TaC (space group No. 225), Br bound to the C vacancy, 6 Ta and 12 C around Br, counting C vacancy formation relative to pure C, Br supplied by HBr with loss of H2 by PBEsol on rescaled r²SCAN geometries (remark: not checked against measurements) -> solution energy without ZPE correction 5.71 eV, ZPE-corrected solution energy (ZPE from r2SCAN) 5.72 eV
TaB2 (space group No. 191), Ru atom occupying a B lattice site by r2SCAN (remark: not checked against measurements; the ideal crystal is unstable in this method) -> dissolution energy of Ru with elemental bulk Ru and B as reference states 2.09 eV
V2N (space group No. 162), Ta interstitial by r2SCAN (remark: not checked against measurements; it pushes an atom of V off its site) -> Ta defect formation energy (reference: elemental bulk Ta) 5.66 eV
single interstitial Co atom in a-GeO2, q = +3, midgap Fermi level, mean over the most stable site in each supercell by r2SCAN (remark: not checked against measurements; a learned potential made the glass) -> formation energy in the Co-rich limit (bulk Co reference) 2.60 eV, solution energy (atomic Co reference) -2.03 eV
ZrC (space group No. 225), Ir atom occupying a C lattice site, chemical-potential range limited by precipitation of the pure elements or by vacancies forming spontaneously, without other compounds as competing phases by optB86b-vdW on r²SCAN geometries (remark: not checked against measurements) -> solution energy of Ir under Zr-rich conditions, relative to bulk Ir 3.78 eV, solution energy of Ir under C-rich conditions, relative to bulk Ir 4.97 eV
AlSc (space group No. 221), Ta atom occupying an Al lattice site, chemical-potential range limited by precipitation of the pure elements or by vacancies forming spontaneously, without other compounds as competing phases by optB86b-vdW on r²SCAN geometries (remark: not checked against measurements) -> solution energy of Ta under Sc-rich conditions, relative to bulk Ta -0.31 eV, solution energy of Ta under Al-rich conditions, relative to bulk Ta 0.64 eV
NbN (space group No. 187), Sn atom occupying a N lattice site, chemical-potential range limited by precipitation of the pure elements or by vacancies forming spontaneously, without other compounds as competing phases by PBEsol on r²SCAN geometries (remark: not checked against measurements) -> solution energy of Sn under Nb-rich conditions, relative to bulk Sn 8.49 eV, solution energy of Sn under N-rich conditions, relative to bulk Sn 11.16 eV
TaN (space group P-6m2), Sb on N's site by PBEsol on r²SCAN geometries (remark: not checked against measurements) -> E_sol(Sb) vs. bulk Sb and N2 11.05 eV
Pt (space group No. 225), P–vacancy complex, P coordination: 8 Pt, incl. E_f(vacancy), P source: PH3, H2 released by r²SCAN+rVV10 on rescaled r²SCAN geometries (remark: not checked against measurements; run without spin, though r2SCAN would give the crystal moments) -> solution energy without ZPE correction -0.10 eV, ZPE-corrected solution energy (ZPE from r2SCAN) -0.30 eV
AlOs (space group No. 221), Hf atom occupying an Al lattice site by PBEsol on r²SCAN geometries (remark: not checked against measurements) -> dissolution energy of Hf with elemental bulk Hf and Al as reference states -0.40 eV
Ta4N5 (space group No. 87), Sc atom occupying a Ta lattice site, chemical-potential range limited by precipitation of the pure elements or by vacancies forming spontaneously, without other compounds as competing phases by r2SCAN (remark: not checked against measurements) -> solution energy of Sc under Ta-rich conditions, relative to bulk Sc -2.10 eV, solution energy of Sc under N-rich conditions, relative to bulk Sc -4.06 eV
Mo2C (space group No. 60), Ir atom occupying a Mo lattice site by PBEsol on r²SCAN geometries (remark: not checked against measurements) -> dissolution energy of Ir with elemental bulk Ir and Mo as reference states 1.25 eV